Formula  System  Method  Remark  Result
gaseous Ta(NH2)5  name: pentaamidotantalum  B2GP-PLYP-D3(BJ)//ωB97X-D3(BJ)  not checked against measurements  first vertical ionization energy 8.36 eV; adiabatic IP 7.59 eV; electron affinity (adiabatic) -0.08 eV; vertical electron detachment energy of the anion 0.41 eV
gaseous ReOF  name: fluorooxorhenium  ωB97M-V//ωB97X-D3(BJ)  not checked against measurements  first vertical ionization energy 9.34 eV; adiabatic IP 9.28 eV; vertical electron affinity (VEA) 1.94 eV; electron affinity (adiabatic) 2.23 eV; vertical electron detachment energy of the anion 2.36 eV
gaseous GeF4(NMe3)  name: tetrafluoro(trimethylamine)germanium  ωB97M-V//ωB97X-D3(BJ)  not checked against measurements  first vertical ionization energy 11.45 eV; adiabatic ionization energy (AIE) with the cation as a loose complex of fragments 8.54 eV; electron affinity (adiabatic) 0.74 eV; vertical electron detachment energy of the anion 2.77 eV
gaseous Mo(CO)(NO)  name: carbonyl(nitrosyl)molybdenum  B2GP-PLYP-D3(BJ)//ωB97X-D3(BJ)  not checked against measurements; a ground state's spin is unsure; spin-contaminated  first vertical ionization energy 7.40 eV; adiabatic IP 7.19 eV
gaseous VI  name: vanadium monoiodide  CCSD(T)//ωB97X-D3(BJ)  not checked against measurements; not a one-electron transition, so may not be a spectrum's first strong band  first vertical ionization energy 7.25 eV
gaseous SiMe(OMe)2  name: dimethoxo(methyl)silicon  B2GP-PLYP-D3(BJ)//ωB97X-D3(BJ)  not checked against measurements  first vertical ionization energy 7.35 eV; adiabatic IP 5.85 eV; vertical electron affinity (VEA) 0.37 eV; electron affinity (adiabatic) 1.03 eV; vertical electron detachment energy of the anion 1.80 eV
gaseous SnClBr  name: bromochlorotin  ωB97M-V//ωB97X-D3(BJ)  not checked against measurements  first vertical ionization energy 9.90 eV; adiabatic IP 9.69 eV; vertical electron affinity (VEA) 1.43 eV; electron affinity (adiabatic) 1.67 eV; vertical electron detachment energy of the anion 1.81 eV
gaseous BMeI  name: iodo(methyl)boron  ωB97M-V//ωB97X-D3(BJ)  not checked against measurements  first vertical ionization energy 7.59 eV; vertical electron affinity (VEA) 0.45 eV; electron affinity (adiabatic) 1.12 eV; vertical electron detachment energy of the anion 1.89 eV
gaseous MoO2MeCl  name: chloro(methyl)dioxomolybdenum  PBE0-D3(BJ)//ωB97X-D3(BJ)  not checked against measurements  first vertical ionization energy 11.27 eV; adiabatic ionization potential with rearrangement of the cation 9.28 eV; vertical electron affinity (VEA) 1.52 eV; electron affinity (adiabatic) 2.12 eV; vertical electron detachment energy of the anion 2.61 eV
gaseous SiEtCl3  name: trichloro(ethyl)silane  ωB97M-V//ωB97X-D3(BJ)  not checked against measurements  first vertical ionization energy 11.11 eV; adiabatic IP 10.13 eV; vertical electron detachment energy of the anion 2.43 eV
gaseous ZrCl3(O2CH)  name: trichloro(formato)zirconium  r2SCAN-D4//ωB97X-D3(BJ)  not checked against measurements  first vertical ionization energy 10.87 eV; adiabatic IP 10.38 eV; vertical electron affinity (VEA) 1.03 eV; electron affinity (adiabatic) 1.39 eV; vertical electron detachment energy of the anion 1.85 eV
gaseous MnH(CO)2  name: dicarbonylhydridomanganese  r2SCAN-D4//ωB97X-D3(BJ)  not checked against measurements; a ground state's spin is unsure  first vertical ionization energy 7.50 eV; adiabatic IP 7.23 eV; vertical electron affinity (VEA) 1.30 eV; electron affinity (adiabatic) 1.75 eV
gaseous ZnHCl  name: chlorohydridozinc  B2GP-PLYP-D3(BJ)//ωB97X-D3(BJ)  not checked against measurements  first vertical ionization energy 11.51 eV; adiabatic IP 11.27 eV; electron affinity (adiabatic) 0.22 eV; vertical electron detachment energy of the anion 1.31 eV
gaseous ZnH2  name: zinc dihydride  CCSD(T)//ωB97X-D3(BJ)  not checked against measurements  first vertical ionization energy 10.80 eV; adiabatic IP 10.62 eV
gaseous IrO2  name: iridium dioxide  PBE0-D3(BJ)//ωB97X-D3(BJ)  not checked against measurements  first vertical ionization energy 11.00 eV; adiabatic IP 10.57 eV; vertical electron affinity (VEA) 3.41 eV; electron affinity (adiabatic) 3.46 eV; vertical electron detachment energy of the anion 3.52 eV
gaseous GeEt3Cl  name: chlorotriethylgermane  PBE0-D3(BJ)//ωB97X-D3(BJ)  not checked against measurements  first vertical ionization energy 9.35 eV; adiabatic IP 8.65 eV